formula, space group, functional, result
tetragonal ordered SrZn₂In₁.₅Ga₀.₅, P4̄m2, DFT-r2SCAN, ε2 at 3 eV excluding the intraband (Drude) term 16; ε2 at 5 eV excluding the intraband (Drude) term 4.0
tetragonal Sr₂Ca₂Zn, I4/mmm, DFT-r2SCAN, ε2 at 3 eV excluding the intraband (Drude) term 3.6; ε2 at 5 eV excluding the intraband (Drude) term 2.9
Sc4Co3In, P4/mmm, DFT-r2SCAN, ε2 at 0.5 eV excluding the intraband (Drude) term 30; ε2 at 0.75 eV excluding the intraband (Drude) term 31; ε2 at 1 eV excluding the intraband (Drude) term 20; ε2 at 1.25 eV excluding the intraband (Drude) term 17; ε2 at 1.5 eV excluding the intraband (Drude) term 17; ε2 at 2 eV excluding the intraband (Drude) term 15
rhombohedral SrPd₂In, R3̄m, DFT-r2SCAN, ε2 at 3 eV excluding the intraband (Drude) term 6.0; ε2 at 5 eV excluding the intraband (Drude) term 3.3
cubic K₂PtPaO₆, Fm3̄m, DFT-r2SCAN, ε2 at 3 eV excluding the intraband (Drude) term 0.47; ε2 at 5 eV excluding the intraband (Drude) term 6.2
monoclinic NbCo₂B₂, P2₁/m, DFT-r2SCAN, ε2 at 0.5 eV excluding the intraband (Drude) term 55; ε2 at 0.75 eV excluding the intraband (Drude) term 35; ε2 at 1 eV excluding the intraband (Drude) term 35; ε2 at 1.25 eV excluding the intraband (Drude) term 43; ε2 at 1.5 eV excluding the intraband (Drude) term 36; ε2 at 2 eV excluding the intraband (Drude) term 26
rhombohedral Hf₂Ni₂Be₁₅, R3̄m, DFT-r2SCAN, ε2 at 3 eV excluding the intraband (Drude) term 10; ε2 at 5 eV excluding the intraband (Drude) term 8.8
tetragonal SrPt₄Si₄, I422, DFT-r2SCAN, ε2 at 0.5 eV excluding the intraband (Drude) term 32; ε2 at 0.75 eV excluding the intraband (Drude) term 14; ε2 at 1 eV excluding the intraband (Drude) term 9.5; ε2 at 1.25 eV excluding the intraband (Drude) term 11; ε2 at 1.5 eV excluding the intraband (Drude) term 10; ε2 at 2 eV excluding the intraband (Drude) term 9.4
tetragonal Ti₃Cu₂Ga, P4/mmm, DFT-r2SCAN, ε2 at 3 eV excluding the intraband (Drude) term 12; ε2 at 5 eV excluding the intraband (Drude) term 9.6
Sc2CuIn8, P4/mmm, DFT-r2SCAN, ε2 at 3 eV excluding the intraband (Drude) term 15; ε2 at 5 eV excluding the intraband (Drude) term 4.5
hexagonal LaMg₄Cu, P6̄2m, DFT-r2SCAN, ε2 at 3 eV excluding the intraband (Drude) term 8.5; ε2 at 5 eV excluding the intraband (Drude) term 3.9
tetragonal CaCo₂Si₂N, I4/mmm, DFT-r2SCAN, ε2 at 0.5 eV excluding the intraband (Drude) term 20; ε2 at 0.75 eV excluding the intraband (Drude) term 15; ε2 at 1 eV excluding the intraband (Drude) term 9.1; ε2 at 1.25 eV excluding the intraband (Drude) term 8.7; ε2 at 1.5 eV excluding the intraband (Drude) term 9.9; ε2 at 2 eV excluding the intraband (Drude) term 12
tetragonal PdCuAu₂, P4/mmm, DFT-r2SCAN, ε2 at 0.5 eV excluding the intraband (Drude) term 21; ε2 at 0.75 eV excluding the intraband (Drude) term 14; ε2 at 1 eV excluding the intraband (Drude) term 12; ε2 at 1.25 eV excluding the intraband (Drude) term 17; ε2 at 1.5 eV excluding the intraband (Drude) term 19; ε2 at 2 eV excluding the intraband (Drude) term 15
La2Pt9Ga, Cmmm, DFT-r2SCAN, ε2 at 3 eV excluding the intraband (Drude) term 14; ε2 at 5 eV excluding the intraband (Drude) term 7.2
CaLaMg2In2, P-3m1, DFT-r2SCAN, ε2 at 0.5 eV excluding the intraband (Drude) term 18; ε2 at 0.75 eV excluding the intraband (Drude) term 36; ε2 at 1 eV excluding the intraband (Drude) term 42; ε2 at 1.25 eV excluding the intraband (Drude) term 31; ε2 at 1.5 eV excluding the intraband (Drude) term 20; ε2 at 2 eV excluding the intraband (Drude) term 16
rhombohedral Sc₈AsP₃Te₄, R3̄m, DFT-r2SCAN, ε2 at 0.5 eV excluding the intraband (Drude) term 5.6; ε2 at 0.75 eV excluding the intraband (Drude) term 3.5; ε2 at 1 eV excluding the intraband (Drude) term 2.3; ε2 at 1.25 eV excluding the intraband (Drude) term 4.0; ε2 at 1.5 eV excluding the intraband (Drude) term 7.3; ε2 at 2 eV excluding the intraband (Drude) term 9.3